Q: What does PBEsol+D3(BJ) give for Ba2ZnBi2 [Ibam] (+3% biaxial strain in the (010) plane, other dimensions held)?
A: The energy relative to the unstrained cell is 17.85 meV/atom and the mean in-plane stress, positive in tension is 2.494 GPa.